First-principles data

formula	symmetry	system	functional	result
CrBO₄	I4̄, tetragonal	neutral vacant Cr site (VCr), supercell of 30 atoms	HSE06	calculated E_LUMO − E_HOMO 0.000 eV; total spin moment ms of the cell 3 Bohr magnetons; largest local spin magnetic moment μ_spin 0.999 Bohr magnetons
Cd₃Hg₃S₅Te	P3m1, trigonal	-	r2SCAN+D3(BJ)+SOC	calculated E_LUMO − E_HOMO 0.040 eV
SrBi₂O₄	C2/m, monoclinic	Cd on the Bi site (CdBi) (site 1 of 2), 1/8 substitution	DD-RSH-CAM	calculated E_LUMO − E_HOMO 3.180 eV; total spin moment ms of the cell 1 Bohr magnetons; largest local spin magnetic moment μ_spin 0.795 Bohr magnetons
CdZn₃STe₃	Pmm2, orthorhombic	Sb on the Te site (SbTe) (next to 2 Cd and 2 Zn), 1/12 substitution	LC-ωPBE	calculated E_LUMO − E_HOMO 4.711 eV; largest local spin magnetic moment μ_spin 0.310 Bohr magnetons
Hf₂Sn₂S₅Se₃	Pm, monoclinic	Te on the S site (TeS) (site 3 of 5), 20% Te substitution	HSE06+D3(BJ)	calculated E_LUMO − E_HOMO 0.167 eV
LiLuNiSn	F4̄3m, cubic	neutral interstitial O (Oᵢ), supercell of 32 atoms	DSH+SOC	calculated E_LUMO − E_HOMO 0.079 eV
Rb₃IrO₄	I4/mmm, tetragonal	-	HSEsol	calculated E_LUMO − E_HOMO 1.484 eV; largest local spin magnetic moment μ_spin 0.792 Bohr magnetons
Li2HgSnTe4	I-42m	Pb substituting for Sn, 1 in 4	LDA	calculated E_LUMO − E_HOMO 0.198 eV